First-principles data

[DFT-LDA] Cu5Zn2Ni (space group #47): density of states within about 0.2 eV of the Fermi energy = 0.372 states/eV per atom
[DFT (PBEsol)] ZnBaO2 (space group #152), -2.4% equibiaxial strain in (10-10): total energy per atom referenced to zero strain = 7.769 meV atom⁻¹, ⟨σ∥⟩ (tension positive) = -3.045 GPa
[HSE06+D3] AlYCl6 (space group #5), -1% equibiaxial strain in (001) (remark: doubtful): effective mass of electrons = 1.19 m_e
[MACE-MPA-0 (machine-learned potential)] AlZnCo2Rh2Ti2 (space group #74): shear sound speed (polycrystalline) = 3.057 km s⁻¹, θD from the mean sound velocity = 430.5 K
[r2SCAN meta-GGA] AlGa6N3Sb4 (space group #160): calculated VBM–CBM gap = 0.0 eV
[PET-OMat-S (machine-learned potential)] Ni3Cu3Mo2 (space group #187): G_VRH = 56.64 GPa, Young's modulus (Voigt–Reuss–Hill average) = 154.6 GPa, elastic constant C11 = 263.3 GPa, elastic constant C12 = 175.4 GPa, elastic constant C13 = 130.9 GPa, elastic constant C33 = 320.9 GPa
[r2SCAN meta-GGA] CuYSe2 (space group #12): bulk modulus = 56 GPa
[N12] Co4MgCa (space group #216), +0.75% strain applied along the [001] axis: net magnetic moment μ = 0.8 μB per atom
[DD-RSH-CAM] Rb2CaMgSb2 (space group P-4m2): calculated VBM–CBM gap = 1.9 eV
[r2SCAN meta-GGA] Mn3Cr5Fe3Si5 (space group R3m), -3% biaxial strain in the (0001) plane (remark: doubtful): cell volume per atom = 11 A^3/atom
[HSE06+D3] HfSeS4 (space group #10): ⟨d⟩ from the Hf site to its 6 NNs = 2.530 Å
[r2SCAN meta-GGA] Mg2FeO4 (space group Cmmm), spins parallel: cell volume per atom = 10 A^3/atom
[PET-MAD-S 1.6 (machine-learned potential)] BaPbCl4 (space group P4/mmm): G_VRH = 11.97 GPa, Young's modulus (Voigt–Reuss–Hill average) = 32.46 GPa, elastic constant C11 = 54.54 GPa, elastic constant C12 = 33.91 GPa, elastic constant C13 = 24.12 GPa, elastic constant C33 = 64.98 GPa
[r2SCAN meta-GGA] Mg3N2 (space group P-3m1), +3% biaxial strain in the (11-20) plane: cell volume per atom = 12 A^3/atom
[PET-OMat-S (machine-learned potential)] Lu3S4 (space group #12): bulk modulus = 60 GPa
[rVV10] C2Br3N (space group #14), at p = 1.5 GPa: cell volume per atom = 23 A^3/atom
[MACE-MPA-0 (machine-learned potential)] In3Au2Pt6Pd (space group #156): formation energy = -0.2 eV atom⁻¹
[r2SCAN meta-GGA] Zn4FeRu (space group #47): net magnetic moment μ = 0.4 μB per atom
[mTASK] CuAg3S2 (space group #88), -0.8% equibiaxial strain in (001) (remark: doubtful): hole effective mass (harmonic mean over directions) = 0.721 m_e
[PET-OMAD-S (machine-learned potential)] Li2HgGeS3Se (space group Cm): formation energy = -0.7 eV atom⁻¹
[WC+SOC] Au3Lu2Y (space group #123): density of states within about 0.2 eV of the Fermi energy = 0.513 states/eV per atom
[HSE06 hybrid DFT] Nb3C4 (space group #71), constrained to the Nb3B4 lattice: density of states within about 0.2 eV of the Fermi energy = 0.324 states/eV per atom
[SCAN] SrGeCl6 (space group R-3m) (remark: doubtful: it includes the strain energy of another functional's geometry): formation energy = -1.6 eV atom⁻¹
[SevenNet-l3i5 (machine-learned potential)] MgRu2CoC (space group P4/mmm): formation energy = 0.0 eV atom⁻¹
[r2SCAN meta-GGA] Pt2FeNi2Si2 (space group C2/m), spins parallel: net magnetic moment μ = 0.4 μB per atom
[HSE06 hybrid DFT] Zn4SiGeO8 (space group #12): density = 5.715 g cm⁻³, average nearest-neighbor distance ⟨dNN⟩ = 1.868 Å, unit cell dimension a = 10.23 Å, b = 5.826 Å, c lattice constant = 5.774 Å, conventional-cell β = 124.1 degrees
[DFT (PBEsol)] Cu3AgNi (space group #8): unit cell dimension a = 8.661 Å, b = 2.638 Å, c lattice constant = 6.341 Å, density = 9.747 g cm⁻³, average nearest-neighbor distance ⟨dNN⟩ = 2.485 Å, conventional-cell β = 122.8 degrees
[r²SCAN+D3(BJ)] C2H6N10O2 (space group P-1), +1% biaxial strain in the (001) plane: calculated VBM–CBM gap = 3.6 eV
[DFT (PBEsol)] PdCo2Si2 (space group #156), constrained to the Co2NiSi2 lattice: net magnetic moment μ = 0.2 μB per atom
[SevenNet-l3i5 (machine-learned potential)] Pd4CoFe3 (space group #123): elastic constant C44 = 94.05 GPa, Poisson's ratio from the Hill-averaged bulk and shear moduli = 0.324, polycrystalline longitudinal sound velocity = 5.516 km s⁻¹, shear sound speed (polycrystalline) = 2.817 km s⁻¹, θD from the mean sound velocity = 390.5 K
[BLYP] CoAuO2 (space group #166): cell volume per atom = 12 A^3/atom
[optB88-vdW] Hf3Ge2 (space group #127): density of states within about 0.2 eV of the Fermi energy = 0.735 states/eV per atom